Simulation summary

scalar-relativistic r²SCAN gives an isolated pair of neutral B and Cl atoms (lowest electronic state found, spin-unrestricted) a net number of unpaired electrons at 0.7 Å of 2, a net number of unpaired electrons at 0.8 Å of 0.00, a net number of unpaired electrons at 0.9 Å of 0.00, a net number of unpaired electrons at 1 Å of 0.00, a net number of unpaired electrons at 1.1 Å of 0.00 and a net number of unpaired electrons at 1.2 Å of 0.00.
scalar-relativistic Hartree-Fock gives an isolated neutral He–Cd atom pair (lowest electronic state found, spin-unrestricted) (remark: unlike r2SCAN's) a net number of unpaired electrons at 0.35 Å of 2, a net number of unpaired electrons at 0.4 Å of 2, a net number of unpaired electrons at 0.45 Å of 2, a net number of unpaired electrons at 0.5 Å of 2, a net number of unpaired electrons at 0.6 Å of 2 and a net number of unpaired electrons at 0.7 Å of 2.